| compound | space group | case | functional | remark | surface energy per unit area [J/m2] |
|---|---|---|---|---|---|
| MgCd$_2$ZnTe$_4$ | I$\bar{4}$2m | (110)-oriented surface | r2SCAN | - | 0.31 |
| Y4PdZn | F-43m | (211) surface | r2SCAN | - | 1.16 |
| YSbTe | Pnma | (101)-oriented surface | r2SCAN+rVV10 | - | 0.80 |
| Ta$_{12}$WO$_{33}$ | C2 | (10$\bar{1}$)-oriented surface | r2SCAN+rVV10 | - | 1.22 |
| RhPd$_2$Be$_3$ | P$\bar{3}$m1 | (10$\bar{1}$0)-oriented surface | r2SCAN | - | 2.37 |
| Zn$_2$GeSe$_4$ | I$\bar{4}$2m | (102)-oriented surface | r2SCAN | - | 0.46 |
| Mg3In2S6 | R3 | (10-14) surface | r2SCAN | perhaps lowered by a distortion | 0.65 |
| Ga4Sb3P | P-43m | (331) surface | r2SCAN+rVV10 | may be polar | 0.83 |
| LaNb$_2$Ge$_2$ | I4/mmm | (103)-oriented surface | PBEsol | - | 1.62 |
| VW$_3$ | Immm | (110)-oriented surface | r2SCAN | - | 3.71 |
| CrSi | P2$_1$3 | (100)-oriented surface | r2SCAN | - | 1.91 |
| Ta2Be | I4/mcm | (001) surface | r2SCAN | - | 3.06 |
| MgZn$_4$Te$_5$ | P3m1 | (10$\bar{1}$0)-oriented surface | r2SCAN | - | 0.28 |
| Y$_4$MgCo | F$\bar{4}$3m | (110)-oriented surface | r2SCAN | - | 1.08 |
| AgCd$_2$GaS$_4$ | Pmn2$_1$ | (010)-oriented surface | r2SCAN+rVV10 | - | 0.52 |
| Ba$_2$BiInSe$_5$ | Cmc2$_1$ | (001)-oriented surface | r2SCAN | - | 0.58 |
| AgZnGaTe$_3$ | C222$_1$ | (031)-oriented surface | r2SCAN+rVV10 | - | 0.45 |
| NbSi | Cmcm | (111) surface | r2SCAN | - | 1.40 |
| CdAlSbS | Pca2$_1$ | (010)-oriented surface | r2SCAN | - | 0.29 |
| Pr$_3$Hg$_8$ | R$\bar{3}$m | (11$\bar{2}$0)-oriented surface | r2SCAN | perhaps lowered by a distortion | 0.80 |
| GaAl$_4$Sb$_5$ | I$\bar{4}$ | (120)-oriented surface | r2SCAN | - | 0.64 |
| chalcopyrite-ordered Ga$_2$SbAs | - | (102)-oriented surface | r2SCAN+rVV10 | - | 0.75 |
| Mg3TeSe2 | Cc | (33-1) surface | r2SCAN | - | 0.48 |
| Pb$_2$MgWO$_6$ | Fm$\bar{3}$m | (100)-oriented surface | r2SCAN | - | 0.86 |